Calculated properties

Within binary-encounter-Bethe (BEB) theory on G0W0 levels//ωB97X-D3(BJ), gaseous SiCl2(PH3) (name: dichloro(phosphine)silicon) (remark: not checked against measurements) is found to have an energy of the electron-impact ionisation cross-section maximum of 61 eV.
Within HSE06, a complex of an Al-on-Ga substitution and the F interstitial in wurtzite GaN (space group P63mc) (charge 0, spin 1/2, about Cs symmetry, nucleus: Ga with 4 N at 1.94 to 1.95 Å, 1.94 Å from the atom with the most spin, mean of 2 alike) (remark: this charge is never the stable one; the isotropic part lacks core polarization) is found to have a principal value of A(⁶⁹Ga) closest to zero of -61.7 MHz, a ⁶⁹Ga principal hyperfine coupling constant (second largest in magnitude) of -63.5 MHz and a largest-magnitude principal value of the ⁶⁹Ga hyperfine tensor of -66.8 MHz.